Calculated properties

Hf3Ti2W3C4 in P3m1
functional: HSE06
DOS within ~0.4 eV of E_F: 0.553 states/eV per atom

(110)-oriented SrSc4Zn5 surface in P4/mmm, no. 123, 4.8 Å thick
functional: HSE06
remark: doubtful: it includes the strain energy of another functional's geometry
specific surface energy: 1.16 J/m^2

InAl5As6 in P1, neutral Al-on-As antisite (site 3 of 3), 36-atom cell
functional: r²SCAN
total spin moment per cell: 2 Bohr magnetons
largest local magnetic moment (spin contribution): 0.336 Bohr magnetons

MnAl, (100) film, about 8 Å thick (on the ordered crystal's own axes), with Sn for the outermost Al
functional: optB86b-vdW+SOC
DOS within ~0.2 eV of E_F: 0.686 states/eV per atom
largest local magnetic moment (spin contribution): 2.489 Bohr magnetons
largest magnitude of the atomic orbital moment μ_L: 0.034 Bohr magnetons

CdHg3Zn2S6 in P3m1, no. 156, Au_Zn (site 2 of 2), 1 of 6 replaced
functional: r²SCAN
energy of substitution: 2.58 eV

BaGa3Al in I4mm, no. 107
functional: r²SCAN
unit cell dimension a: 4.592 Å
cell length c: 10.78 Å
ρ_calc: 5.459 g/cm³
average nearest-neighbor distance: 2.819 Å
shortest nearest-neighbor distance: 2.637 Å

hexagonal titanium diboride, F_B, 1 of 16 replaced
functional: r²SCAN
energy of substitution: 3.54 eV

WPt3 in Pmmn, no. 59
functional: MACE-MPA-0 (machine-learned potential)
V/N: 15.4 Å³ per atom